| crystal | space group | case | functional | remark | computed min. direct gap [eV] | measured |
|---|---|---|---|---|---|---|
| orthorhombic Sn3MgCs2Se8 | P212121 | - | HSE06, corrected for spin-orbit coupling | it relaxed far from the starting structure | 2.46 | band gap = 1.92 eV (orthorhombic) |
| sillenite-type TiBi12O20 | - | using the r²SCAN-relaxed structure | DD-RSH-CAM with spin-orbit coupling | - | 4.17 | - |